r2SCAN run on amorphous In-Zn-O with In:Zn = 2:1, In atom (bonded to 6 O; 3.49 Å from the defect) at interstitial H (charge -1; as a hydroxyl; nearest metals Zn at 2.2 Å, In at 2.3 Å, In at 2.4 Å, In at 2.6 Å and Zn at 2.7 Å) (remark: not checked against measurements; a learned potential made the glass; it may ionize in a larger cell; metals trap two of the electrons, and in HSE06 such forms are almost never as stable as charge +1; includes a lasting rearrangement of the glass; without the cell's charged background, about 0.2 eV higher per unit of positive charge; with the core hole its sign may differ) finished: initial-state In 1s binding-energy shift (relative to its element's mean in the defect-free film) = -0.36 eV, initial-state In 1s binding-energy shift (relative to the same atom without the defect) = 0.04 eV
r2SCAN run on amorphous In-Ga-O with In:Ga = 3:1, In atom (with a share of the trapped electrons; neighbours O at 2.14, 2.22, 2.24, 2.24 and 2.26 Å; nearest metal Ga at 3.15 Å; 1.98 Å from the defect) at an O vacancy (charge 0; the missing O was bonded to 3 In and 1 Ga; nearest metals Ga at 1.6 Å, In at 2.0 Å, In at 2.3 Å, In at 2.7 Å and Ga at 3.4 Å) (remark: not checked against measurements; a learned potential made the glass; it may ionize in a larger cell; with the core hole its sign may differ) finished: initial-state In 1s binding-energy shift (relative to its element's mean in the defect-free film) = 0.29 eV, initial-state In 1s binding-energy shift (relative to the same atom without the defect) = 0.25 eV
r2SCAN run on a-In–Ga–Zn–O with cation ratio In:Ga:Zn = 2:1:3, In atom (with a share of the trapped electrons; neighbours O at 2.06, 2.18 and 2.19 Å; nearest metal In at 2.74 Å; 4.54 Å from the defect) at interstitial H (charge -1; as a hydroxyl; nearest metals Zn at 2.4 Å, Zn at 2.5 Å, Ga at 2.5 Å, In at 2.8 Å and Ga at 3.0 Å) (remark: not checked against measurements; a learned potential made the glass; metals trap two of the electrons, and in HSE06 such forms are almost never as stable as charge +1; includes a lasting rearrangement of the glass; without the cell's charged background, about 0.2 eV higher per unit of positive charge; with the core hole its sign may differ) finished: initial-state In 1s binding-energy shift (relative to its element's mean in the defect-free film) = 0.54 eV, initial-state In 1s binding-energy shift (relative to the same atom without the defect) = -0.20 eV
r2SCAN run on amorphous In-Ga oxide (In:Ga = 2:1), In atom (bonded to 5 O; to 6 O without the defect; 2.58 Å from the defect) at an O vacancy holding one H (charge +1; as H on metal; the missing O was bonded to 4 In; nearest metals In at 2.2 Å, In at 2.2 Å, In at 2.4 Å, In at 2.6 Å and In at 3.6 Å) (remark: not checked against measurements; a learned potential made the glass; without the cell's charged background, about 0.2 eV higher per unit of positive charge; with the core hole its sign may differ) finished: initial-state In 1s binding-energy shift (relative to its element's mean in the defect-free film) = 0.56 eV, initial-state In 1s binding-energy shift (relative to the same atom without the defect) = 0.23 eV
r2SCAN run on a-In–Ga–Zn–O with cation ratio In:Ga:Zn = 3:1:1, In atom (bonded to 5 O; 2.36 Å from the defect) at an O vacancy holding two H (charge +2; as one H on metal and a hydroxyl; the missing O was bonded to 3 In and 1 Zn; nearest metals In at 2.1 Å, In at 2.2 Å, Zn at 2.7 Å, In at 2.7 Å and Zn at 2.9 Å) (remark: not checked against measurements; a learned potential made the glass; without the cell's charged background, about 0.2 eV higher per unit of positive charge; with the core hole its sign may differ) finished: initial-state In 1s binding-energy shift (relative to its element's mean in the defect-free film) = 0.48 eV, initial-state In 1s binding-energy shift (relative to the same atom without the defect) = 0.63 eV
r2SCAN run on amorphous In-Ga-O with In:Ga = 1:2, In atom (bonded to 6 O; 3.30 Å from the defect) at an O vacancy holding one H (charge +1; as H on metal; the missing O was bonded to 1 In and 3 Ga; nearest metals Ga at 1.9 Å, Ga at 1.9 Å, Ga at 2.2 Å, In at 2.3 Å and Ga at 3.4 Å) (remark: not checked against measurements; a learned potential made the glass; without the cell's charged background, about 0.2 eV higher per unit of positive charge; with the core hole its sign may differ) finished: initial-state In 1s binding-energy shift (relative to its element's mean in the defect-free film) = -0.05 eV, initial-state In 1s binding-energy shift (relative to the same atom without the defect) = 0.18 eV
r2SCAN run on amorphous In-Zn-O with In:Zn = 5:1, In atom (bonded to 5 O; 2.50 Å from the defect) at an O vacancy holding two H (charge 0; as two H on metals; the missing O was bonded to 3 In; nearest metals In at 1.8 Å, In at 2.3 Å, In at 2.4 Å, In at 3.1 Å and In at 3.3 Å) (remark: not checked against measurements; a learned potential made the glass; with the core hole its sign may differ) finished: initial-state In 1s binding-energy shift (relative to its element's mean in the defect-free film) = -0.10 eV, initial-state In 1s binding-energy shift (relative to the same atom without the defect) = 0.12 eV
r2SCAN run on non-crystalline In2O3, In atom (bonded to 4 O; 3.60 Å from the defect) at an O vacancy (charge 0; the missing O was bonded to 4 In; nearest metals In at 1.9 Å, In at 2.0 Å, In at 2.4 Å, In at 2.5 Å and In at 3.6 Å) (remark: not checked against measurements; a learned potential made the glass; it may ionize in a larger cell; with the core hole its sign may differ) finished: initial-state In 1s binding-energy shift (relative to its element's mean in the defect-free film) = 0.32 eV, initial-state In 1s binding-energy shift (relative to the same atom without the defect) = -0.02 eV